Computed values

wurtzite GaN in P63mc, In on Ga's site next to a vacancy of N, charge +2, spin 1/2, about Cs symmetry by DD-PBE0 on HSE06 geometries -> sum of Ga atomic spin populations 0.36 electrons, sum of In atomic spin populations 0.24 electrons, sum of N atomic spin populations 0.40 electrons